DFT results

* monoclinic HfZr3C4 in Cm, on the lattice of HfZr3B4: DFT-r2SCAN lowest optical phonon at the zone centre (negative if imaginary) 123.6 cm⁻¹
* Ga5SbAs4 in I-4: MACE-MPA-0 (machine-learned potential) lowest optical phonon at the zone centre (negative if imaginary) 75.84 cm⁻¹
* tetragonal CaInAlTe4 in P4/nbm: PET-MAD-S 1.6 (machine-learned potential) lowest optical phonon at the zone centre (negative if imaginary) 45.10 cm⁻¹, mean lattice thermal conductivity at 300 K 1.102 W/(m K), lattice thermal conductivity across the c axis at 300 K 0.827 W/(m K), lattice thermal conductivity along the c axis at 300 K 1.653 W/(m K), mean lattice thermal conductivity at 300 K with a single isotope of each element 1.111 W/(m K)
* orthorhombic LuScSe2BrCl in Pmm2: rVV10 lowest optical phonon at the zone centre (negative if imaginary) 56.15 cm⁻¹